r²SCAN+rVV10 run on CaY2ThTe6 (P-31m) finished: theoretical density = 5.60 g cm⁻³, cohesive energy (E_coh) = 4.83 eV/atom
DFT (r2SCAN) run on Au1 Nb3 O12 Th2 (C2/c) finished: average volume per atom = 13.8 Å3/atom
the RPA on a reaction (on r²SCAN's orbitals, with some energies from r²SCAN+rVV10) run on ZrSi2 (P6222), reaction: uptake_O2 (remark: from its rivals) finished: RPA energy release (−ΔE) for the O2 uptake reaction = 9.26 eV per molecule
r²SCAN+U run on double perovskite Ba2NiMoO6 (Fm-3m) finished: calculated VBM–CBM gap = 2.76 eV
DFT (r2SCAN) run on NiCuZn2 (P4/mmm), (101) surface, no spin finished: workfunction = 4.52 eV
DFT (r2SCAN) run on Cl2 Li4 O1 (I4/mmm) finished: theoretical density = 2.06 g cm⁻³, energy relative to competing phases = 14 meV per atom, cohesive energy (E_coh) = 3.70 eV/atom
r²SCAN+rVV10 run on Tl2HgCdInTa3O14 (C2/c) finished: theoretical density = 9.40 g cm⁻³, energy relative to competing phases = 12 meV per atom, cohesive energy (E_coh) = 5.48 eV/atom
DFT (r2SCAN) run on Au1 Bi3 Mn1 (P2_1/m) finished: ΔH_f = 0.09 eV/atom
DFT (r2SCAN) run on Ca3 Cd2 Ga9 (Immm) finished: bulk elastic modulus = 57 GPa
DFT (r2SCAN) run on Cu1 Fe2 Ge4 Ni1 O24 Sr8 (P4mm) finished: average volume per atom = 11.0 Å3/atom
DFT (r2SCAN) run on InAlCl4 (P212121) finished: theoretical density = 2.55 g cm⁻³, energy relative to competing phases = -50 meV per atom, cohesive energy (E_coh) = 3.43 eV/atom
DFT (r2SCAN) run on α-sodium hexafluoroarsenate(V) finished: average volume per atom = 13.6 Å3/atom